DFT results

| Formula | Space group | Case | Theory | Nearest-neighbor distance averaged over all atoms [Å] | Height difference between the highest and lowest nuclei in the film [Å] | Separation of the closest pair of atoms [Å] |
|---|---|---|---|---|---|---|
| sodium strontium arsenide (NaSrAs) | #189 | (10-10) surface plane, 6.7 Å thick film | DFT-PBEsol | 2.940 | 5.425 | 2.887 |
| tantalum arsenide (TaAs2) | #12 | (110) surface plane, 9.5 Å thick film | DFT-PBE | 2.619 | 8.657 | 2.452 |